When tetragonal ScHf2Mg2 (space group I4/mmm, no. 139) is calculated with N12-SX, the DOS within ~0.2 eV of EF is 0.662 states/eV per atom. When tetragonal Al5NiMn4 (space group P4/mmm, no. 123) is calculated with WC, the DOS within ~0.2 eV of EF is 0.520 states/eV per atom, the near-EF spin polarization is -30.17 % and the maximum local spin moment is 2.415 μB. When cubic InNiPtMg (space group F-43m, no. 216) (at 8 GPa) is calculated with HSEsol, the DOS within ~0.2 eV of EF is 0.351 states/eV per atom and the mean magnitude of the group velocity on the Fermi surface is 9.632 10⁵ m/s. We ran SG4 on Al2Ni (space group I41/amd) and found that its DOS within ~0.2 eV of EF is 0.409 states/eV per atom. We ran r2SCAN on FeCo2Ru5 (space group Cmmm) (remark: not the ground state) and found that its DOS within ~0.2 eV of EF is 1.125 states/eV per atom, its near-EF spin polarization is -6.37 % and its maximum local spin moment is 2.957 μB. When VMn2Si (space group P4/mmm) (+3% biaxial strain in the (001) plane) is calculated with vdW-DF2, the DOS within ~0.2 eV of EF is 0.746 states/eV per atom, the mean magnitude of the group velocity on the Fermi surface is 2.266 10⁵ m/s, the near-EF spin polarization is -74.43 %, the maximum local spin moment is 0.642 μB, the magnetocrystalline anisotropy energy (positive for an easy axis) is -0.022 meV/atom and the magnetocrystalline anisotropy energy per unit volume (positive values favor an easy axis) is -0.279 MJ/m³. We ran PBEsol on orthorhombic Co5Fe3 (space group Pmmm, no. 47) and found that its DOS within ~0.2 eV of EF is 0.997 states/eV per atom, its near-EF spin polarization is -70.73 % and its maximum local spin moment is 2.660 μB. When CsCl-type LaIn is calculated with r2SCAN, the DOS within ~0.2 eV of EF is 0.456 states/eV per atom, the mean magnitude of the group velocity on the Fermi surface is 4.149 10⁵ m/s, the Voigt–Reuss–Hill shear modulus is 22.25 GPa, the Hill Young's modulus EH is 58.37 GPa, the single-crystal elastic constant C11 is 63.61 GPa and the single-crystal elastic constant C12 is 45.68 GPa. When cubic Sc6Mg2O (space group Fm-3m, no. 225) is calculated with rev-vdW-DF2, the DOS within ~0.2 eV of EF is 1.080 states/eV per atom. We ran LDA on β-brass (ZnCu) (space group Pm-3m, no. 221) (-1.5% biaxial strain in the (111) plane) and found that its DOS within ~0.2 eV of EF is 0.228 states/eV per atom, its mean magnitude of the group velocity on the Fermi surface is 13.37 10⁵ m/s, its energy difference ΔE with respect to the unstrained lattice is 6.276 meV/atom and its average in-plane stress (σxx + σyy)/2 (tensile > 0) is -6.079 GPa. When nickeline (NiAs) (-1.5% biaxial strain in the (10-10) plane) is calculated with revTPSS, the DOS within ~0.2 eV of EF is 0.541 states/eV per atom, the mean magnitude of the group velocity on the Fermi surface is 5.559 10⁵ m/s, the energy difference ΔE with respect to the unstrained lattice is 3.239 meV/atom and the average in-plane stress (σxx + σyy)/2 (tensile > 0) is -2.562 GPa. When tetragonal CoCr8 (space group I4/mmm, no. 139) (+3% biaxial strain in the (001) plane) is calculated with r2SCAN (remark: doubtful), the DOS within ~0.2 eV of EF is 0.752 states/eV per atom, the near-EF spin polarization is 14.49 %, the maximum local spin moment is 1.693 μB, the energy difference ΔE with respect to the unstrained lattice is 25.74 meV/atom and the average in-plane stress (σxx + σyy)/2 (tensile > 0) is 11.54 GPa.